At the r²SCAN level, BeB7P8 (space group F-43m) (spin-orbit: if heavy) shows a ρ(300 K) for 8 nm × 8 nm wire (r2SCAN, SOC-corrected where applicable) of 60.4 μΩ-cm and a phonon-limited resistivity–density product at room temperature of 83.6 μΩ cm g/cm³.
At the r²SCAN level, BeMnB3 (space group P2_1/m) (spin-orbit: if heavy) shows a ρ(300 K) for 8 nm × 8 nm wire (r2SCAN, SOC-corrected where applicable) of 111.2 μΩ-cm.